{"formula": "Rb2AuTlF6 (rubidium gold thallium fluoride)", "sg": "#225", "xc": "GGA-PBEsol", "volume [Å³ per atom]": 18.6}
{"formula": "Hf2OF5", "sg": "#71", "xc": "r²SCAN", "reflectance at 589 nm [%]": 3.509, "refractive index at 589 nm": 0.746, "extinction coefficient at 589 nm": 0.209, "refractive index at 193 nm": 1.816, "extinction coefficient at 193 nm": 0.235}
{"formula": "C10H4F2O2S", "sg": "Pnma", "xc": "DD-PBE0", "theoretical band gap [eV]": 6.12}
{"formula": "MoMnAs (molybdenum manganese arsenide)", "sg": "#129", "case": "+3% strain applied along the [100] axis", "xc": "optB86b-vdW", "theoretical band gap [eV]": 0.00}
{"formula": "Zr2GeSiO8", "sg": "#82", "xc": "SevenNet-0 (machine-learned potential)", "volume [Å³ per atom]": 10.5}
{"formula": "In2Al4P5Sb", "sg": "#156", "case": "+1.5% biaxial strain parallel to (10-10)", "xc": "HSE", "lattice constant c [Å]": 20.17, "density [g/cm³]": 3.546, "mean distance to the nearest neighbour [Å]": 2.438, "shortest distance from P to its first shell of neighbours [Å]": 2.378, "longest distance from P to its first shell of neighbours [Å]": 2.568, "strain normal to the (10-10) plane [%]": -0.986}
{"formula": "intermetallic Mn2Ir4InAl", "sg": "#123", "xc": "GGA-PBEsol", "volume [Å³ per atom]": 14.3}
{"formula": "Mn4Co2PbSi", "sg": "P-4m2", "xc": "r²SCAN", "remark": "doubtful: it includes the strain energy of another functional's geometry", "formation energy [eV per atom]": 0.15}
{"formula": "LiFeBr2I2", "sg": "#5", "xc": "MACE-MPA-0 (machine-learned potential)", "remark": "doubtful: it relaxed to a cell whose proportions differ from the given one's by over 8%", "bulk modulus [GPa]": 7}
{"formula": "Co4Pt5Cu", "sg": "P4/mmm", "case": "+1% biaxial strain in the (001) plane", "xc": "HISS", "magnetic moment [μB per atom]": 1.05}
{"formula": "intermetallic Fe7Pd2", "sg": "#164", "xc": "SevenNet-l3i5 (machine-learned potential)", "volume [Å³ per atom]": 12.7}
{"formula": "intermetallic Ta4Cu", "sg": "#87", "xc": "PET-OMat-S (machine-learned potential)", "lowest optical phonon at the zone centre (negative if imaginary) [cm⁻¹]": 96.54}
{"formula": "VTiAs2 (vanadium titanium arsenide)", "sg": "#26", "case": "using the VCrAs2 cell parameters", "xc": "MACE-MPA-0 (machine-learned potential)", "shear modulus (Hill average) [GPa]": 73.15, "Young's modulus (Hill average) [GPa]": 195.7, "Poisson's ratio (Hill average)": 0.337, "longitudinal speed of sound in a polycrystal [km/s]": 6.611, "transverse speed of sound in a polycrystal [km/s]": 3.275, "elastic Debye temperature [K]": 442.4}
{"formula": "intermetallic TaPt", "sg": "#51", "xc": "PET-OMat-S (machine-learned potential)", "volume [Å³ per atom]": 16.5}
{"formula": "BaP2O4H4", "sg": "#68", "case": "+0.5% strain applied along the [001] axis", "xc": "DD-r²SCANH", "theoretical band gap [eV]": 8.32}
{"formula": "Pt5PdS12 (platinum palladium sulfide)", "sg": "#12", "xc": "rev-vdW-DF2", "formation energy [eV per atom]": -0.45}
{"formula": "HfZr3Co4Pd4In4", "sg": "P-43m", "case": "on the lattice of HfZr3Co4Ni4In4", "xc": "mBEEF", "magnetic moment [μB per atom]": 0.45}
{"formula": "V2NiAl2B2", "sg": "Cmmm", "case": "-3% biaxial strain in the (001) plane, other dimensions held", "xc": "r²SCAN", "density of states within about 0.2 eV of the Fermi level [states/eV per atom]": 0.519, "energy relative to the unstrained cell [meV/atom]": 30.82, "mean in-plane stress, positive in tension [GPa]": -16.57}
{"formula": "Cu4Ca2SiGeS8", "sg": "#38", "xc": "DFT-LDA", "remark": "doubtful", "electron effective mass [electron masses]": 0.31}
{"formula": "CuAl2PS2", "sg": "#119", "xc": "r²SCAN", "hole mass (harmonic mean over directions) [m_e]": 0.739}
{"formula": "KAg2TlSe2 (potassium silver thallium selenide)", "sg": "#164", "xc": "TPSSh", "theoretical smallest direct gap [eV]": 0.731}
{"formula": "Hf6AlGa2N3 (hafnium aluminum gallium nitride)", "sg": "#12", "xc": "PET-MAD-S 1.6 (machine-learned potential)", "shear modulus (Hill average) [GPa]": 96.74, "Young's modulus (Hill average) [GPa]": 237.8, "Poisson's ratio (Hill average)": 0.229, "longitudinal speed of sound in a polycrystal [km/s]": 4.919, "transverse speed of sound in a polycrystal [km/s]": 2.915, "elastic Debye temperature [K]": 385.1}
{"formula": "Ti8Mn3Ag", "sg": "P4/mmm", "xc": "PET-OMat-S (machine-learned potential)", "bulk modulus [GPa]": 127}
{"formula": "intermetallic BaHg2", "sg": "#74", "xc": "GGA-PBEsol", "formation energy [eV per atom]": -0.58}
{"formula": "WSnPtS6", "sg": "P3m1", "xc": "r²SCAN+rVV10", "density of states within about 0.2 eV of the Fermi level [states/eV per atom]": 0.162}
{"formula": "Mg6TiO8 (magnesium titanium oxide)", "sg": "#225", "case": "uniaxial strain ∥ [001]: +2%, transverse dimensions constant", "xc": "rigid-ion Morse (force field)", "remark": "without LO-TO splitting", "highest zone-center phonon [cm⁻¹]": 770}
{"formula": "Ba2TiSnO6 (barium titanium tin oxide)", "sg": "#123", "xc": "GGA-PBEsol", "volume [Å³ per atom]": 13.3}
{"formula": "MgCd2ZnS4 (magnesium cadmium zinc sulfide)", "sg": "#111", "xc": "GAM", "remark": "without LO-TO splitting", "highest zone-center phonon [cm⁻¹]": 307}
{"formula": "intermetallic Fe3CoMn2", "sg": "#12", "case": "+1.6% biaxial strain parallel to (001)", "xc": "CHGNet 0.3.0 (machine-learned potential)", "energy relative to the unstrained cell [meV/atom]": 2.648, "mean in-plane stress, positive in tension [GPa]": 2.316}
{"formula": "intermetallic Ta2Pt2AlIn", "sg": "#115", "xc": "HSE", "formation energy [eV per atom]": -0.69}
{"formula": "K2NiCoH6 (potassium nickel cobalt hydride)", "sg": "#164", "xc": "r²SCAN", "volume [Å³ per atom]": 12.4}
{"formula": "Cu3AgAl4O8", "sg": "R-3m", "xc": "r²SCAN", "elastic Debye temperature [K]": 596.7}